Computed values

r2SCAN + spin-orbit coupling run on trigonal Al3Fe4V2 (P-3m1, no. 164) finished: orbital magnetic moment of vanadium with spins along [0.50 1 −0.84] = -0.001 μB
HSE06 + spin-orbit coupling run on cadmium selenide/InSb0.3125P0.6875 interface, strained to InAs0.9375Sb0.0625 (110) (remark: this method failed a lab check: barrier for electrons) finished: conduction band offset of InSb0.3125P0.6875 with respect to CdSe = 0.104 eV
r2SCAN with HSE06 band edges run on tetragonal TaRhSr2O6 (I4/m, no. 87), vanadium replacing Rh, at the allowed chemical potentials that minimize its formation energy finished: formation energy at the VBM for charge state +2 = -1.49 eV, formation energy at the VBM for charge state +1 = -0.27 eV
r2SCAN with HSE06 band edges run on cubic YLa3O6 (Ia-3, no. 206), N_O, at the allowed chemical potentials that minimize its formation energy finished: formation energy at the VBM for charge state +1 = 0.69 eV
HSE06 + spin-orbit coupling run on monoclinic SnBa3P3 (P2_1/c, no. 14) finished: intrinsic σ/τ at 600 K = 1.3e-05 ×10¹⁸ per Ω m s
r2SCAN + spin-orbit coupling run on orthorhombic Co5Nb (Cmmm, no. 65) finished: orbital moment μL of Nb for b-axis magnetisation = -0.002 μB, orbital moment of Nb for c-axis magnetisation = -0.012 μB
r²SCAN run on monoclinic SnAu2Sr8 (C2/m, no. 12), 197Au Mössbauer resonance finished: gold quadrupole splitting Δ = -1.12 mm/s, EFG Vzz (Au) = -10.3 ×10²¹ V/m², ηQ(Au) = 0.44
r²SCAN run on triclinic MgSe2O7 (P-1, no. 2), at 300 kelvin finished: frequency at 90% cumulative lattice thermal conductivity for 100 nm grains = 260 cm⁻¹
r2SCAN + spin-orbit coupling run on cubic UZnBa2O6 (Fm-3m, no. 225) (remark: The undoped crystal's own electrons and holes change the coefficient by 10 μV/K or more up to 10¹⁹ per cm³ at 900 K, and the second set's often at heavier doping and lower temperature too. Those values, of which some even have their sign reversed, hang on the gap, and on giving electrons and holes the same relaxation time. r2SCAN usually makes a gap too narrow. HSE06 gives these bands a gap of 3.27 eV; The electrons are so heavy that they may hop rather than move in bands, which the calculation assumes) finished: undoped Seebeck coefficient α at 900 K (scattering rate ∝ DOS) = 959 uV/K
r²SCAN run on orthorhombic ZnAuY3 (Cmcm, no. 63) finished: EFG Vzz (Au) = 1.80 ×10²¹ V/m², ηQ(Au) = 0.54, magnitude of CQ(Au) = 23.9 MHz, maximum gold nuclear quadrupole resonance (NQR) frequency = 12.5 MHz
HSE06 run on tetragonal CoBa2N2 (I4/mmm, no. 139) finished: calculated electronic band gap = 1.84 eV
HSE06 + spin-orbit coupling run on monoclinic BaF4 (P2_1/m, no. 11), valence-band holes finished: Seebeck coefficient at 600 K and a carrier concentration of 1e+18 cm⁻³ = 831 uV/K, Seebeck coefficient at 600 K and a carrier concentration of 1e+19 cm⁻³ = 633 uV/K, Seebeck coefficient at 600 K and a carrier concentration of 1e+20 cm⁻³ = 434 uV/K, Seebeck coefficient at 600 K and a carrier concentration of 1e+21 cm⁻³ = 235 uV/K
r²SCAN run on orthorhombic PdGeSe (Pca2_1, no. 29) finished: ηQ(Se) = 0.15
r²SCAN run on orthorhombic Al2Au2AgMgY3 (Amm2, no. 38) finished: magnitude of CQ(Au) = 316 MHz, maximum gold nuclear quadrupole resonance (NQR) frequency = 160 MHz
r²SCAN run on rhombohedral RhAl3S6 (R-3, no. 148) finished: polaron-renormalized hole effective mass = 3.3 m0
r2SCAN+rVV10 run on TiIrSe4 (C2/m) finished: magnitude of CQ(Ir) = 288 MHz, maximum iridium nuclear quadrupole resonance (NQR) frequency = 144 MHz